When TiSiC2 (P-4m2) is calculated with DFT-HSE06, the calculated direct band gap is 1.054 eV.